Calculated properties

Sc3Zn4Si2 (P-62m) was studied in PET-OMAD-S (machine-learned potential), where its Hill-averaged shear modulus G_H equals 63.92 GPa, its Hill-averaged Young's modulus equals 157.2 GPa, its elastic modulus C11 equals 164.1 GPa, its elastic modulus C12 equals 54.08 GPa, its elastic modulus C13 equals 67.13 GPa and its elastic modulus C33 equals 167.8 GPa.

Within PBEsol, ScCsS2 (#194) (in the unit cell of CsTmS2) is found to have a Hill-averaged shear modulus G_H of 23.18 GPa, a Hill-averaged Young's modulus of 56.17 GPa, an elastic modulus C11 of 62.98 GPa, an elastic modulus C12 of 16.87 GPa and an elastic modulus C13 of 14.31 GPa.

Within MACE-MPA-0+D3(BJ) (machine-learned potential), Cd4Zn4Se7Te (P3m1) is found to have a Hill-averaged shear modulus G_H of 15.04 GPa, a Hill-averaged Young's modulus of 41.10 GPa, an elastic modulus C11 of 70.91 GPa, an elastic modulus C12 of 41.50 GPa, an elastic modulus C13 of 35.19 GPa and an elastic modulus C33 of 99.85 GPa.

Within r2SCAN, NbCa3N3 (#63) is found to have a Hill-averaged shear modulus G_H of 48.37 GPa, a Hill-averaged Young's modulus of 122.3 GPa, a Voigt-Reuss-Hill Poisson ratio ν_VRH of 0.265, a longitudinal wave velocity of the polycrystalline aggregate of 6.543 km s⁻¹ and a v_t (polycrystal) of 3.702 km s⁻¹.

Within PET-OMat-S (machine-learned potential), InScC3N6 (#8) is found to have a Hill-averaged shear modulus G_H of 36.58 GPa, a Hill-averaged Young's modulus of 90.70 GPa, a Voigt-Reuss-Hill Poisson ratio ν_VRH of 0.240, a longitudinal wave velocity of the polycrystalline aggregate of 5.519 km s⁻¹, a v_t (polycrystal) of 3.228 km s⁻¹ and a Θ_D (elastic) of 465.1 K.

Sn5GaMg4 (#123) was studied in PET-OMAD-S (machine-learned potential), where its Hill-averaged shear modulus G_H equals 10.82 GPa, its Hill-averaged Young's modulus equals 30.18 GPa, its elastic modulus C11 equals 73.64 GPa, its elastic modulus C12 equals 34.65 GPa, its elastic modulus C13 equals 36.05 GPa and its elastic modulus C33 equals 67.93 GPa.

Within SevenNet-l3i5 (machine-learned potential), Zn3AuPt4 (#139) is found to have a Hill-averaged shear modulus G_H of 42.51 GPa, a Hill-averaged Young's modulus of 118.8 GPa, an elastic modulus C11 of 228.3 GPa, an elastic modulus C12 of 183.9 GPa, an elastic modulus C13 of 168.0 GPa and an elastic modulus C33 of 236.8 GPa.

Within MACE-MPA-0 (machine-learned potential), Al4FeSc2Ge2 (#139) is found to have a Hill-averaged shear modulus G_H of 55.96 GPa, a Hill-averaged Young's modulus of 140.9 GPa, an elastic modulus C11 of 180.4 GPa, an elastic modulus C12 of 65.85 GPa, an elastic modulus C13 of 53.51 GPa and an elastic modulus C33 of 172.1 GPa.

Within MACE-MPA-0 (machine-learned potential), In2Se (#164) is found to have a Hill-averaged shear modulus G_H of 13.29 GPa, a Hill-averaged Young's modulus of 33.03 GPa, an elastic modulus C11 of 37.73 GPa, an elastic modulus C12 of 5.68 GPa, an elastic modulus C13 of 16.70 GPa and an elastic modulus C33 of 43.20 GPa.

SnZnPb2S4 (#166) was studied in PET-OMAD-S (machine-learned potential), where its Hill-averaged shear modulus G_H equals 12.28 GPa, its Hill-averaged Young's modulus equals 34.58 GPa, its elastic modulus C11 equals 66.64 GPa, its elastic modulus C12 equals 60.16 GPa, its elastic modulus C13 equals 54.02 GPa and its elastic modulus C33 equals 99.05 GPa.

AlTlCs2Cl6 (#225) was studied in PBEsol, where its Hill-averaged shear modulus G_H equals 8.67 GPa, its Hill-averaged Young's modulus equals 23.13 GPa, its elastic modulus C11 equals 49.14 GPa, its elastic modulus C12 equals 10.27 GPa and its elastic modulus C44 equals 4.70 GPa.

Within PET-OMat-S (machine-learned potential), AgY3O (#127) is found to have a Hill-averaged shear modulus G_H of 33.65 GPa, a Hill-averaged Young's modulus of 88.04 GPa, an elastic modulus C11 of 133.1 GPa, an elastic modulus C12 of 44.89 GPa, an elastic modulus C13 of 55.63 GPa and an elastic modulus C33 of 110.9 GPa.

Within MACE-MPA-0 (machine-learned potential), Cd4HfSc3 (#123) (in the unit cell of Sc3HfZn4) is found to have a Hill-averaged shear modulus G_H of 41.11 GPa, a Hill-averaged Young's modulus of 113.1 GPa, an elastic modulus C11 of 158.7 GPa, an elastic modulus C12 of 147.1 GPa, an elastic modulus C13 of 148.3 GPa and an elastic modulus C33 of 165.4 GPa.

Within rVV10, Si2H8NO2P (#14) is found to have a Hill-averaged shear modulus G_H of 5.55 GPa, a Hill-averaged Young's modulus of 14.06 GPa and a Voigt-Reuss-Hill Poisson ratio ν_VRH of 0.268.

Ga2AsBi (I-42d) was studied in MACE-MPA-0 (machine-learned potential), where its Hill-averaged shear modulus G_H equals 22.59 GPa, its Hill-averaged Young's modulus equals 58.41 GPa, its elastic modulus C11 equals 67.05 GPa, its elastic modulus C12 equals 36.88 GPa, its elastic modulus C13 equals 36.99 GPa and its elastic modulus C33 equals 67.34 GPa.

Within MACE-MPA-0 (machine-learned potential), Sr2SiO4 (#139) is found to have a Hill-averaged shear modulus G_H of 82.57 GPa, a Hill-averaged Young's modulus of 204.2 GPa, an elastic modulus C11 of 207.5 GPa, an elastic modulus C12 of 86.83 GPa, an elastic modulus C13 of 88.03 GPa and an elastic modulus C33 of 221.5 GPa.

Within MACE-MPA-0+D3(BJ) (machine-learned potential), GaAlZn4O7 (#194) is found to have a Hill-averaged shear modulus G_H of 47.09 GPa, a Hill-averaged Young's modulus of 128.7 GPa, an elastic modulus C11 of 222.1 GPa, an elastic modulus C12 of 157.2 GPa, an elastic modulus C13 of 102.6 GPa and an elastic modulus C33 of 283.3 GPa.

Ga5Fe (#140) was studied in PET-OMat-S (machine-learned potential), where its Hill-averaged shear modulus G_H equals 35.37 GPa, its Hill-averaged Young's modulus equals 92.35 GPa, its elastic modulus C11 equals 140.3 GPa, its elastic modulus C12 equals 27.64 GPa, its elastic modulus C13 equals 52.28 GPa and its elastic modulus C33 equals 180.3 GPa.

HgZn2S2Te (#8) (in the unit cell of Cd2HgS2Te) was studied in PET-MAD-S 1.6 (machine-learned potential), where its Hill-averaged shear modulus G_H equals 20.23 GPa, its Hill-averaged Young's modulus equals 48.20 GPa, its Voigt-Reuss-Hill Poisson ratio ν_VRH equals 0.191, its longitudinal wave velocity of the polycrystalline aggregate equals 3.233 km s⁻¹, its v_t (polycrystal) equals 1.998 km s⁻¹ and its Θ_D (elastic) equals 214.6 K.

Within SevenNet-l3i5 (machine-learned potential), InScN2 (P3m1) is found to have a Hill-averaged shear modulus G_H of 48.96 GPa, a Hill-averaged Young's modulus of 130.8 GPa, a maximum zone-centre vibrational frequency of the computational cell of 542.6 cm^-1, an energy per atom referenced to the P-3m1-ordered phase with 50% unlike pairs of 2.366 meV/atom, a Voigt-Reuss-Hill Poisson ratio ν_VRH of 0.336 and a longitudinal wave velocity of the polycrystalline aggregate of 6.049 km s⁻¹.

GeTe2 (Pa-3) (on the lattice of PbTe2) was studied in r2SCAN, where its Hill-averaged shear modulus G_H equals 11.77 GPa, its Hill-averaged Young's modulus equals 26.63 GPa, its elastic modulus C11 equals 30.55 GPa, its elastic modulus C12 equals 2.80 GPa and its elastic modulus C44 equals 10.54 GPa.

Sn (#225) was studied in MACE-MPA-0 (machine-learned potential), where its Hill-averaged shear modulus G_H equals 7.49 GPa, its Hill-averaged Young's modulus equals 21.43 GPa, its total energy with respect to the I4/mmm structure equals -14.36 meV/atom, its Voigt-Reuss-Hill Poisson ratio ν_VRH equals 0.430, its longitudinal wave velocity of the polycrystalline aggregate equals 2.909 km s⁻¹ and its v_t (polycrystal) equals 1.022 km s⁻¹. In experiments on Sn (I41/amd), the shear modulus is 18 GPa (cast) and the transverse speed of sound is 1594 m/s (293 K). In experiments on Sn (phase not stated), the longitudinal speed of sound is 3.32 km/s (plate (bulk) velocity). In experiments on Sn (tetragonal, I41/amd), the Young's modulus is 54.3 GPa (polycrystal) and the Poisson's ratio is 0.33 (298 K).

NiZrSi3 (#10) was studied in MACE-MPA-0 (machine-learned potential), where its Hill-averaged shear modulus G_H equals 84.20 GPa, its Hill-averaged Young's modulus equals 210.6 GPa, its Voigt-Reuss-Hill Poisson ratio ν_VRH equals 0.251, its longitudinal wave velocity of the polycrystalline aggregate equals 7.056 km s⁻¹, its v_t (polycrystal) equals 4.071 km s⁻¹ and its Θ_D (elastic) equals 542.0 K.

Within PBEsol, Co3Al3Ti2 (#166) is found to have a Hill-averaged shear modulus G_H of 92.07 GPa, a Hill-averaged Young's modulus of 230.9 GPa, an elastic modulus C11 of 292.0 GPa, an elastic modulus C12 of 82.92 GPa, an elastic modulus C13 of 85.14 GPa and an elastic modulus C33 of 317.4 GPa.